Pt7Al3O6 [P-3m1, trigonal], (10-10) face / r2SCAN / E_surf 1.56 J/m²
2H-molybdenum(IV) selenide, (0001) face / r²SCAN+rVV10 / ionization potential 5.36 eV
Cu2AuVSe4 [P-42m, tetragonal], temperature: 600, bands: hse06, carriers: holes, doping: 19 / AMSET without the carriers' screening of phonons (r²SCAN's bands fitted to HSE06's, with spin-orbit coupling) / S (AMSET, p = 10¹⁹ cm⁻³, T = 600 K) 437 μV K⁻¹ / AMSET-calculated p-type power factor maximized over carrier concentration at 600 K 36.3 μW/(cm K²) / maximum p-type power factor along the best axis at 600 K from AMSET 52.2 μW/(cm K²) / p-type power factor anisotropy at 600 K (AMSET, best-axis peak over worst-axis value at the same doping) 1.8 / figure of merit zT at 600 K and optimal hole doping, using an assumed value of κl 1.12
Ni(BrO3)2 (nickel(II) bromate) [P21, monoclinic], temperature: 300 / Boltzmann equation in PET-OMat, on a structure that the potential relaxed and DFT didn't / mean relative phonon linewidth at room temperature (BTE, machine-learning potential) 5.00 % / κC/(κP + κC) at room temperature (phonon BTE, ML potential) 23.00 % / fractional four-phonon scattering rate Γ4/Γ_tot of heat-carrying phonons at room temperature from the Boltzmann transport equation (BTE) using an ML interatomic potential 23.0 % / phonon mean free path at 50% cumulative lattice thermal conductivity at room temperature (BTE, machine-learning potential) 12.3 nm